Computed values

We ran LAK on r2SCAN geometries on an O atom (of a hydroxyl; neighbours Zn at 1.99 Å (which has 4 O), In at 2.12 Å (4 O), In at 2.54 Å (5 O); H at 0.968 Å; 0.97 Å from the defect) at an O vacancy holding two H (charge +2; as one H on metal and a hydroxyl; the missing O was bonded to 1 In and 3 Zn; nearest metals Zn at 1.9 Å, In at 1.9 Å, Zn at 2.0 Å, Zn at 3.1 Å and Zn at 3.2 Å) in underdense amorphous InGaZnO₄ of density 4.75 g/cm³ (remark: such values missed their lab check; a learned potential made the glass) and found that its ¹⁷O NMR quadrupolar coupling parameter C_Q is -6.65 MHz and its EFG tensor asymmetry is 0.55.